tetragonal YCo₂Ge₂ (No. 139) was studied in LAK, where its DOS within ~0.4 eV of EF equals 0.472 states/eV per atom. A Pb_Al center (site 3 of 5) in trigonal ordered W₀.₅Mo₀.₅Al₅ (No. 149) (substituted fraction x = 1/30) was studied in LAK, where its DOS within ~0.4 eV of EF equals 0.194 states/eV per atom. An In_Si center (10-fold site) in monoclinic TiTaGe₂Si₂ (No. 5) (x_In = 12.5%) was studied in optB88-vdW, where its DOS within ~0.4 eV of EF equals 0.318 states/eV per atom. Within PW91, a v_Ta× center (site 2 of 2) in hexagonal TaC (No. 186) (32-atom simulation cell) is found to have a DOS within ~0.4 eV of EF of 0.383 states/eV per atom. Within PBEsol, a v_Ta× center in body-centered cubic Ta (32-atom simulation cell) is found to have a DOS within ~0.4 eV of EF of 1.203 states/eV per atom. Within PBE, hexagonal ordered Hf₀.₅Zr₀.₅N (No. 187) (-1.2% biaxial strain in the (0001) plane) is found to have a DOS within ~0.4 eV of EF of 0.256 states/eV per atom. A Pd_Co center (site 3 of 4) in tetragonal Fe₃Co₄ (No. 107) (x_Pd = 25%) was studied in r2SCAN, where its DOS within ~0.4 eV of EF equals 0.665 states/eV per atom, its spin polarisation near the Fermi level equals -63.52 %, its net spin magnetisation per cell equals 14.52 μ_B and its max. atomic spin moment ms equals 2.998 μ_B. Within PBEsol, monoclinic Si₈Ge₆SnC (No. 8) is found to have a DOS within ~0.4 eV of EF of 0.118 states/eV per atom and a mixing energy relative to Si₄Ge₃Sn and Si₄Ge₃C in the Pm structure of 20.52 meV atom⁻¹. Within LDA, a neutral Cs vacancy in Cs2CuF6 (Fm-3m) (36-atom cell) (remark: doubtful) is found to have a DOS within ~0.4 eV of EF of 0.400 states/eV per atom and a spin polarisation near the Fermi level of 50.21 %. Within PBE, a v_Sn× center (site 1 of 3) in trigonal GeSiCSn (No. 156) (36-atom simulation cell) is found to have a DOS within ~0.4 eV of EF of 0.239 states/eV per atom. A Zn_Ag center (site 3 of 3) in orthorhombic Ag₃Sb (No. 25) (x_Zn = 16.7%) was studied in r2SCAN, where its DOS within ~0.4 eV of EF equals 0.314 states/eV per atom. Within PBE, Li2Sn5 (P4/mbm) is found to have a DOS within ~0.4 eV of EF of 0.361 states/eV per atom.